Calculated properties

trigonal As4 Ge2 Te3 (P3̄m1)
functional: r²SCAN+D4
volume per atom: 26.3 A^3/atom

LuMg2TaO6 (Cm)
functional: DFT-HSE06
volume per atom: 12.3 A^3/atom